SiI4 surface species on an MoSi2(112) slab (tetragonal, Si-terminated) by rev-vdW-DF2 (remark: an adsorbate has partly split; some starts fell apart, so it may be short-lived) => shortest I-Si distance (adsorbate I, surface Si) 2.58 Å, longest I–Si bond in the adsorbed species 3.09 Å
reaction cyclo[CH2CH2CH2CHCHCH]* → chd* + H* on Si-terminated C54-TiSi2(111), chd: 1,3-cyclohexadiene by r²SCAN+rVV10//rev-vdW-DF2 (remark: not checked against measurements) => energy of reaction with all species adsorbed separately 0.42 eV
In-Ga-Zn oxide (amorphous, 4:1:1 metal atomic ratio), O vacancy holding one H (charge 0; with one electron trapped on metals) by r2SCAN (remark: not checked against measurements; a learned potential made the glass; such forms are almost never the stable ones; most sites may ionize in a larger cell; some sites aren't minima in HSE06; some sites ionize in HSE06) => site-averaged root-mean-square width of the overall ESR hyperfine envelope from In, Ga and H nuclei (7 sites) 222.4 mT, SD of the complete ESR hyperfine pattern from In, Ga and H (minimum of 7 sites) 81.3 mT, highest root-mean-square width of the overall ESR hyperfine envelope from In, Ga and H nuclei among 7 sites 473.9 mT, 1σ spread over 7 sites in the rms width of the full EPR spectrum due to In, Ga and H hyperfine splittings 144.4 mT
AlH(N(CH3)3)* → Al(N(CH3)3)* + H* on W(110) by rev-vdW-DF2 => Al–H distance in the transition state, breaking bond 2.13 Å, magnitude of the TS imaginary frequency with the slab atoms held fixed 538 cm^-1, transition-state net Bader charge of the adsorbate 0.70 e, ZPVE correction to the forward barrier height -0.06 eV
amorphous Si3N4 with 4.3 NH2 and 4.3 NH per 100 Å² of surface, reaction Ru(chd)(CO)3 → Ru(chd)(CO)2* + CO (Ru(chd)(CO)3 = tricarbonyl(1,3-cyclohexadiene)ruthenium) at a full inhibitor layer of acetylacetone (enol) (bound by Hacac + NH2* → C5H7O2* + NH3; 3.4 per nm²), 1.16 nm² supercell by ωB97M-V//r²SCAN+rVV10 (remark: not checked against measurements; from a constrained structure, not a true saddle; its edge-sharing tetrahedra may be unusually reactive; one patch of a glass that a learned potential made; the slab has a lower form) => energy of the transition state with respect to the separated reactants 4.68 eV, transition-state energy relative to the adsorbed state 5.36 eV, transition-state energy difference between the inhibited and uninhibited surfaces (inhibited − uninhibited, each at its best site) 3.92 eV
In-doped monoclinic HfO2 (P21/c) with In on 12.5% of cation sites and charge-compensating vacancies on 3.12% of O sites, unstressed, disorder represented by a single Hf28In4O62 quasirandom cell by PBEsol (remark: not checked against measurements) => shortest pseudocubic lattice parameter 5.132 Å, length of the middle pseudocubic axis 5.166 Å, max(a_pc, b_pc, c_pc) 5.298 Å
gas-phase dissociative ionization e⁻ + Ni(vtms)(CO)2 → Ni(CO)2 + SiMe3(vinyl)⁺ + 2 e⁻, vtms: vinyltrimethylsilane by ωB97M-V//ωB97X-D3(BJ) (remark: not checked against measurements) => reaction threshold energy from thermochemistry at 0 K 10.56 eV
Si-I, vacancy–fluorine complex (V_Si–F_i), Cs-symmetric defect, net charge +1 by HSE06 at r²SCAN's lattice (remark: the structure may be metastable in r2SCAN) => F-Si bond distance at the defect in the 64-site cell with one k-point 1.653 Å
reaction [In(NH2OH)2(H2O)4]³⁺ + NH2OH ⇌ [In(NH2OH)3(H2O)3]³⁺ + H2O in aqueous solution, ligand, in any protonation state: hydroxylamine by DLPNO-CCSD(T)/CBS//B3LYP-D4 plus ωB97M-V/SMD solvation with no outer waters (remark: the same calculation in ωB97M-V/SMD missed its lab check; the method's mean absolute error on like measurements is 9.5 log units) => base-10 logarithm of the binding constant K at 25 °C 3.0
an adatom of F on free-standing monolayer h-BN by dielectric-dependent range-separated hybrid r²SCAN (remark: such values missed their lab check) => E(0/−) - E_VBM 2.55 eV, position of the 0/-1 defect transition level relative to E_vac -5.29 eV
(La, Nb) co-doped monoclinic HfO2 (P21/c) with 6.25% La and 6.25% Nb on the cation sites, unstressed, disorder represented by a single Hf28La2Nb2O64 quasirandom cell by HSE06 on r²SCAN+rVV10 geometries (remark: not checked against measurements) => energy above the polar orthorhombic phase (Pca2_1) -47.8 meV per formula unit
reduced-density amorphous InGaZnO4 (ρ = 4.75 g cm⁻³), In atom (bonded to 5 O at 2.10 to 2.26 Å), defect-free, melt-quenched sample 1 by r2SCAN (remark: such values missed their lab check, which had only other elements; a learned potential made the glass) => ¹¹⁵In C_Q 248 MHz, electric field gradient asymmetry parameter 0.29
ZrO2 in the antipolar Pbca phase with Ta substituting on 12.5% of cation sites and cation vacancies on 3.12% of cation sites compensating the charge, unstressed, disorder represented by a single Zr27Ta4O64 quasirandom cell by r²SCAN+rVV10 (remark: not checked against measurements) => energy above the polar orthorhombic phase (Pca2_1) -12.7 meV per formula unit
the gas-phase oxidative addition Ru(tmm)(CO)2 + N2H4 → Ru(NH2)2(tmm)(CO)2, tmm: trimethylenemethane by transition-state theory with Eckart tunneling on PW6B95-D3(BJ)//ωB97X-D3(BJ) (remark: the same calculation in ωB97M-V missed its lab check on rates; spin-contaminated; needs a change of spin, so may be far slower; may be far slower at low pressure; the pair may be trapped as a complex) => log10 of the high-pressure-limit rate constant (cm³ molecule⁻¹ s⁻¹) for the singlet pathway at 100 °C -39.0, log10 of the high-pressure-limit rate constant (cm³ molecule⁻¹ s⁻¹) for the singlet pathway at 200 °C -33.8, log10 of the high-pressure-limit rate constant (cm³ molecule⁻¹ s⁻¹) for the singlet pathway at 300 °C -30.4, log10 of the high-pressure-limit rate constant (cm³ molecule⁻¹ s⁻¹) for the singlet pathway at 400 °C -27.9
V3PN (Cmcm), r2SCAN structure, axes a < c < b by HSE06 => Sharvin conductance per unit area through the (111) plane 0.604 ×10¹⁵ S/m²
antipolar orthorhombic Pbca Hf0.5Zr0.5O2 with a lanthanum cation fraction of 6.25% and a compensating oxygen-vacancy concentration of 1.56% of O sites, Hf15Zr15La2O63 SQS supercell, one configuration, matched to the polar phase's (001) plane at 0% biaxial strain, own lowest-energy orientation by r²SCAN+rVV10 => ECN of O 3.4, average bond length l_av of O 2.147 Å